{"compound": "BeMg3SeS3", "space_group": "Cm", "method": "PBEsol", "static dielectric constant": 7.8}
{"compound": "YRhTe", "space_group": "F-43m", "method": "PET-OMAD-S (machine-learned potential)", "volume per atom [Å³/atom]": 22.3}
{"compound": "KNaC2N2", "space_group": "Pmc2_1", "method": "LDA", "remark": "doubtful", "average electron effective mass [m_0]": 2.03}
{"compound": "ThSe2Cl2", "space_group": "C2/m", "method": "rVV10", "average electron effective mass [m_0]": 0.37}
{"compound": "TaRu2", "space_group": "P-6m2", "method": "PBEsol", "volume per atom [Å³/atom]": 14.8}
{"compound": "SrCa2P2", "space_group": "P-3m1", "method": "LDA", "calculated minimum vertical band gap [eV]": 1.806}
{"compound": "Au2AgIn2Sn", "space_group": "P-4m2", "method": "HSE12s", "remark": "without LO-TO splitting", "highest phonon wavenumber at q = 0 (without LO–TO splitting) [cm^-1]": 146}
{"compound": "CdZn3W4Se16", "space_group": "P2", "method": "PBEsol", "volume per atom [Å³/atom]": 22.5}
{"compound": "Al2Se2ClBr", "space_group": "Cm", "method": "HSE06+D3", "volume per atom [Å³/atom]": 29.7}
{"compound": "Ba6Se3TeS2", "space_group": "C2/m", "method": "PET-OMat-S (machine-learned potential)", "volume per atom [Å³/atom]": 37.3}
{"compound": "Ag2Sc2S3Se", "space_group": "C2", "system": "-2% biaxial strain in the (001) plane", "method": "PBEsol0", "calculated minimum vertical band gap [eV]": 3.722}
{"compound": "GaVO4", "space_group": "Cmcm", "method": "WC", "remark": "doubtful: it includes the strain energy of another functional's geometry", "formation energy per atom [eV/atom]": -2.20}
{"compound": "Mg4RhAg", "space_group": "P4/mmm", "method": "MACE-MPA-0 (machine-learned potential)", "lowest optical-branch frequency at the BZ center (negative for an imaginary mode) [cm^-1]": 73.73}
{"compound": "BaCaB2O5", "space_group": "C2", "method": "r2SCAN", "remark": "doubtful", "hole effective mass (harmonic mean over directions) [m_0]": 3.171}
{"compound": "MgBeHg2S4", "space_group": "I-42m", "method": "HISS", "Debye temperature from elastic wave velocities [K]": 268.9}
{"compound": "KBaV2O6", "space_group": "Fm-3m", "method": "PBEsol+DMFT", "max. long-lived d moment (PM state) [Bohr magnetons]": 0.177, "largest equal-time local magnetic moment of any d shell [Bohr magnetons]": 1.513, "effective mass enhancement": 1.332}